crystal, symmetry, functional, result
orthorhombic CdBe2Se3 (cadmium beryllium selenide), Cmc21, r²SCAN+rVV10, density 5.05 g/cc; cohesive energy 3.72 eV/atom
hexagonal Y2Co7B3 (yttrium cobalt boride), P6/mmm, DFT (r2SCAN), density 7.48 g/cc; energy above the convex hull of competing phases 44 meV atom⁻¹; cohesive energy 5.30 eV/atom; density of states at the Fermi energy 0.51 per eV per atom